Calculated properties

1. clean (0001) surface of Ru, reaction AlMe2* → AlMe* + Me* (further dissociation; following AlMe3 → AlMe2* + Me*; the grafted Al is bonded to three Ru of the surface), 1.01 nm² cell: r2SCAN+rVV10 (remark: not checked against measurements; a ligand had already left the adsorbed group, unlike in the equation; the starting fragment isn't quite the equation's; the surface rearranged as it relaxed) reaction energy (to the product, at the best site found) 0.33 eV
2. elementary step H₂O* + Cl* → HCl* + OH* on Al/Sc-terminated Al₃Sc(111): rev-vdW-DF2 (remark: not checked against measurements) reaction energy (each species adsorbed separately) 0.63 eV
3. amorphous HfO₂ with 6.7×10¹⁴ OH/cm², reaction [C4H9S]* + Hf(OtBu)4 → OtBu* + [C4H9S]Hf(OtBu)3 (Hf(OtBu)4 = tetrakis(tert-butoxo)hafnium) at a full inhibitor layer of butanethiol (bound by BuSH + OH* → C4H9S* + H2O; 3.3 per nm²), less one molecule per cell,, 1.19 nm² cell: rev-vdW-DF2//r2SCAN+rVV10 (remark: not checked against measurements; one patch of a glass that a learned potential made) reaction energy (from the separated reactants to the separated products) 1.13 eV
4. bare MgO(100), ligand transfer O* + SOCl2 → O-SOCl* + Cl*, which hands Cl to a top Mg atom (originally bonded to 5 O), 1.41 nm² cell: RPBE//r2SCAN+rVV10 (remark: not checked against measurements; the ligand ends on another atom) reaction energy (from the separated reactants to the product) -0.09 eV
5. bare Mo(110), reaction MoOCl4 → MoOCl3* + Cl* (dissociative adsorption), 1.12 nm² cell: r2SCAN+rVV10 (remark: not checked against measurements) reaction energy (from the separated reactants to the product) -6.57 eV
6. (111)-oriented bixbyite Y₂O₃ with a clean surface, ligand transfer O* + SOCl2 → O-SOCl* + Cl*, which hands Cl to a top Y atom (originally bonded to 5 O), 1.94 nm² cell: rev-vdW-DF2//r2SCAN+rVV10 (remark: not checked against measurements; the ligand ends on another atom) reaction energy (from the separated reactants to the product, at the best site found) -3.64 eV
7. Pt(111) (clean surface), reaction aniline → C6H6N* + H* (by C-H scission), 1.07 nm² cell: optB88-vdW//r2SCAN+rVV10 (remark: not checked against measurements; its electronic state is in doubt) reaction energy (from the separated reactants to the adsorbed products, with the surface annealed) -0.99 eV
8. reaction Mo((CH3)3CNH)N* + H* → MoN* + (CH3)3CNH2* on Mo/N-terminated β-Mo2N(001): r2SCAN+rVV10//rev-vdW-DF2 (remark: this method puts whole depositions too far uphill) reaction energy (each species adsorbed separately) 0.96 eV
9. SiBr₃N(CH₃)₂(ads) → N(CH₃)₂(ads) + SiBr₃(ads) on NbSi₂(101̄2) with Si termination: RPBE//rev-vdW-DF2 (remark: not checked against measurements) reaction energy (each species adsorbed separately) -0.93 eV
10. the reaction CHCHCCH* → CHCHC* + CH* on Rh(211): r2SCAN+rVV10//rev-vdW-DF2 (remark: not checked against measurements; the slab's lower magnetic state isn't used) reaction energy (each species adsorbed separately) -0.68 eV
11. Cu(111) (clean surface), reaction CF3C2H4SH → C3H4F3S* + H* (by C-H scission), 0.88 nm² cell: RPBE//r2SCAN+rVV10 (remark: not checked against measurements) reaction energy (from the separated reactants to the adsorbed products, with the surface annealed) 1.40 eV
12. the reaction SiFI* → SiI* + F* on Co/Si-terminated CoSi(100): RPBE//rev-vdW-DF2 (remark: not checked against measurements) reaction energy (each species adsorbed separately) 0.17 eV
13. β-Si₃N₄(0001) slab with coverages of 6.0 nm⁻² for Si-H and 6.0 nm⁻² for NH, reaction N-H* + RuO4 → N-RuO3(OH)*, 1.50 nm² cell: optB88-vdW//r2SCAN+rVV10 (remark: not checked against measurements) reaction energy (from the separated reactants to the adsorbed products) 0.76 eV
14. elementary step CH₃* + O* → CH₂* + OH* on W(110): RPBE//rev-vdW-DF2 (remark: not checked against measurements) reaction energy (each species adsorbed separately) 0.90 eV
15. (0001) LaF₃ surface, ligand transfer F* + Si(CH3)4 → CH3* + SiF(CH3)3, which hands CH3 to a top La atom (originally bonded to 9 F), 1.33 nm² cell: r2SCAN+rVV10 (remark: not checked against measurements; other bonds change too) reaction energy (from the separated reactants to the separated products) 1.35 eV, reaction energy (from the separated reactants to the adsorbed products, before desorption) 1.31 eV
16. CH₃CH₂CH₂CH* → CH₃CH₂CH₂C* + H* on Si-terminated TiSi(210) (b < c < a): optB88-vdW//rev-vdW-DF2 (remark: not checked against measurements) reaction energy (each species adsorbed separately) 0.39 eV